DFT results

HSE06 run on near-interface V_Ga at the Al2O3/In0.5Ga0.5As(001) interface, As-terminated, In0.5Ga0.5As side of interface 2, 5.4 Å in, lower (001) face of In0.5Ga0.5As with As termination against Al2O3, 4 As first neighbours (remark: one site in one model; a metastable level; the defect moves or rebonds away from this site; includes a wider rearrangement of the stack; this method missed its lab check) finished: vertical CTL from q = 0 to q = -1 with respect to the In0.5Ga0.5As VBM = 0.53 eV, E_relax after vertical transition (0 → -1) = 0.26 eV, total mass-weighted displacement, 0/-1 = 3.9 amu^½ Å